PBE+D3(BJ) run on Mo2Re2S5Se3 in Cm, +2.4% biaxial strain in the (100) plane finished: longest distance from Se to its first shell of neighbours = 2.551 Å, strain normal to the (100) plane = -1.455 %
PBE+D3(BJ) run on ordered MoSe1.75Te0.25 in Pm, +3% equibiaxial strain in (001) finished: longest distance from Se to its first shell of neighbours = 2.555 Å, strain normal to the (001) plane = -1.231 %
DFT-PBEsol run on CdZn3Se3Te in Cm, -1.2% uniaxial strain along [010] finished: longest distance from Se to its first shell of neighbours = 2.600 Å, mean transverse strain = 0.364 %
DFT-r2SCAN run on Cu3PSe4 in Pmn2_1, -0.5% equibiaxial strain in (100) finished: longest distance from Se to its first shell of neighbours = 2.437 Å, strain normal to the (100) plane = 0.430 %
r2SCAN+D3(BJ) run on ordered MoSe1.5Te0.5 in Imm2, -1.5% equibiaxial strain in (010) finished: longest distance from Se to its first shell of neighbours = 2.529 Å, strain normal to the (010) plane = 0.773 %
DFT-r2SCAN run on KFeSe2 in C2/c, +1% equibiaxial strain in (001) finished: longest distance from Se to its first shell of neighbours = 2.367 Å, strain normal to the (001) plane = -0.353 %
PBE+D3(BJ) run on SnGeS2Se2 in Pm, +1.6% uniaxial strain along [001] finished: longest distance from Se to its first shell of neighbours = 2.695 Å, mean transverse strain = -0.499 %
DFT-r2SCAN run on Cd3SeTe2 in Imm2, +0.75% biaxial strain in the (010) plane finished: longest distance from Se to its first shell of neighbours = 2.707 Å, strain normal to the (010) plane = -0.696 %